Simulation summary

Formula, Symmetry, Functional, Maximum local spin moment [μB]
TiCrAgS4, Imma, BLYP, 2.785